Computed values

TASK run on a Si vacancy near the interface of SiO2 on 4H-SiC(11-20), 6.8 Å into the 4H-SiC from interface 1, at a site bonded to 4 C (remark: one site in one model; the same calculation in HSE06 missed its lab check) finished: Fermi level above the 4H-SiC VBM at which charge states -1 and -2 have equal formation energy = 2.05 eV, Fermi level above the 4H-SiC VBM at which charge states -2 and -3 have equal formation energy = 2.52 eV